First-principles data

HSE06 hybrid DFT gives intermetallic ScAgZnAl (F-43m, No. 216) (+3% (001) biaxial strain) (remark: without LO-TO splitting) a top zone-centre optical mode of 252 cm^-1.
EAM (force field) predicts that Fe2Ni3Au (P4/mmm) (on the lattice of Fe2Ni3Cu) (remark: without LO-TO splitting) has a top zone-centre optical mode of 329 cm^-1.